compound, space group, method, remark, volume [Å³/atom]
SnF3, #225, GGA-PBEsol, -, 20.5
Sn6Te4Se, C2, PET-OMAD-S (machine-learned potential), -, 29.4
In2Al2PAs3, #156, PET-OMAD-S (machine-learned potential), -, 24.8
NbMo4, #87, r2SCAN meta-GGA, -, 16.0
Y5NiAu4, #123, r2SCAN meta-GGA, -, 22.3
BaMg2Ga6, #71, PET-OMat-S (machine-learned potential), -, 22.8
Mn8Co, #139, GGA-PBEsol, not the ground state; doubtful, 10.3
B5N4P, I-4, r2SCAN+D4, -, 6.9
WMoCrC3, #38, MS-B86bl, -, 9.7
Cd4ZnS4Se, #160, PET-MAD-S 1.6 (machine-learned potential), -, 24.8
Fe2GeO5, #63, GGA-PBEsol, -, 10.8
SrCa2Cu3O6, C2/m, GGA-PBEsol, -, 12.0